DFT results

We ran DFT-HSE06 on the (100) face of YZrAs (yttrium zirconium arsenide) in I4/mmm, No. 139 (d$_{slab}$ = 6.1 Å) and found that its workfunction is 3.22 eV.
We ran r2SCAN+SOC on the (11$\bar{2}$0) face of GeSi$_3$C in R$\bar{3}$m, No. 166 (d$_{slab}$ = 7.2 Å) and found that its workfunction is 4.86 eV.
When the (010) face of NaMn$_3$O$_6$ (sodium manganese oxide) in C2/m, No. 12 (d$_{slab}$ = 12.6 Å) is calculated with DFT-r2SCAN, the workfunction is 4.20 eV.
We ran DFT (LDA) on the (110) face of Mg-Ta-Ir-Zn compound MgTaIrZn in F$\bar{4}$3m, No. 216 (d$_{slab}$ = 4.4 Å) (remark: doubtful) and found that its workfunction is 4.22 eV.
We ran DFT-HSE06 on a (11-20) film of Ba5Sr2 (about 10 Å thick ({110} on the underlying cubic axes), with K for the outermost Ba) and found that its workfunction is 2.29 eV.
We ran vdW-DF2 on the (100) surface of SrNi2Si2N in I4/mmm (5.7 Å film) and found that its workfunction is 3.97 eV.
When the (010) face of Zr$_2$CoS$_4$ (zirconium cobalt sulfide) in Cm, No. 8 (d$_{slab}$ = 5.4 Å) is calculated with DFT-HSE06 (remark: doubtful), the workfunction is 4.17 eV.
We ran AM05 on a film, in (11$\bar{2}$0) orientation, of Ca-Mg-Cu compound Ca$_2$Mg$_2$Cu (approximately 8 Å thick, indexed in the ordered unit cell, with Sr on the outermost Ca sites) and found that its workfunction is 1.94 eV.